{"formula": "Cs2SnI6", "sg": "Fm-3m", "case": "(111) surface, 20.0 Å film", "xc": "revPBE", "remark": "doubtful: it includes the strain energy of another functional's geometry", "γ_surf [J m⁻²]": 0.0}